Calculated properties

Compound, System, Method, Remark, Bader atomic charge q(Mo) in the electronic ground state [e], Bader charge of Mo with the core hole (hole charge included) [e]
clean Mo(110) surface, "surface Mo atom (bonded to 10 Mo, and to C of the adsorbate; 0.2 Å above the adsorbate-free surface's top heavy atom) beside reacted thiophene (rearranged), surface concentration Γ = 0.89 nm⁻²", r2SCAN on r2SCAN+rVV10 geometries, other products may be lower, 0.28, -0.17